Computed values

crystal & functional & Ru-C distance in the transition state (breaking bond) [Å] & magnitude of the transition state's imaginary frequency (rigid slab) [cm-1] & net Bader charge on the adsorbate in the transition state [e] & zero-point correction to the forward barrier [eV] \\
\hline
the reaction Ru(CH2CHCH2)(CH2CHCH)* → Ru(CH2CHCH2)* + CH2CHCH* on Ru(0001) & rev-vdW-DF2 & 2.82 & 106 & -0.48 & 0.02 \\